Computed values

Co2PtNi2(10-11) in R-3m, 4.4 Å thin film / DFT-LDA / magnetization M: 1.10 μ_B/atom
HfPtPdCu in I-4m2 / SOGGA / density of electronic states g(E) within roughly 0.2 eV on either side of the Fermi level: 0.365 states/eV per atom / Fermi-surface average of vF: 5.524 10⁵ m/s
NaLiY2F8 in Cmcm, neutral F vacancy (next to 1 Li, 1 Na and 2 Y), 24-atom cell, from the pure elements / GGA-PBEsol / formation enthalpy: 6.56 eV
AuGeTe4, thin film exposing the (100) face, ≈10-Å-thick layer with the outermost Te substituted by S, indices in the ordered crystal's lattice basis / optB88-vdW / vacuum work function: 5.99 eV